DFT results

Calculations on Y_Hf–F_O in ordered Hf0.5Zr0.5O2 (space group Pc) (polar orthorhombic phase, Hf and Zr in alternate (001) planes, charge +1, spin 1/2, on the O site with 2 Hf and 1 Zr at a mean 2.11 Å, about C1 symmetry, nucleus: F with 1 Y at 2.20 Å, 1 Zr at 2.21 Å, 1 Hf at 2.23 Å and 1 O at 2.41 Å, part of the defect, 3.17 Å from the atom with the most spin) with DD-PBE0 on HSE06 geometries (remark: a lower, rearranged state exists) yield an isotropic ¹⁹F hyperfine coupling constant of -0.88 MHz, a ¹⁹F axial hyperfine parameter (A∥ − a_iso)/2 of 1.36 MHz and a Voronoi spin population of the atom of -0.001 electrons.